| compound | symmetry | functional | shear modulus μ [GPa] | Young's modulus of elasticity [GPa] |
|---|---|---|---|---|
| YSiO | R-3m, rhombohedral | DFT-PBEsol | 60 | 152 |
| ZnIn2As2Te | P3m1 | r²SCAN+rVV10 | 27 | 69 |
| Ca3Cu2O4Cl2 | I4/mmm, tetragonal | r²SCAN+rVV10 | 53 | 130 |
| Pt3In3Ge4 | Im-3m, cubic | DFT-r2SCAN | 48 | 127 |
| Rh2Ge3Te3 | R-3, rhombohedral | r²SCAN+rVV10 | 63 | 156 |
| Cu5PdGe5O14(CO4) | P1 | r²SCAN+U | 27 | 73 |
| KNa11Rh6F36 | R3 | DFT-r2SCAN | 19 | 48 |
| spinel cadmium gallium oxide | Fd-3m, cubic | DFT-r2SCAN | 59 | 159 |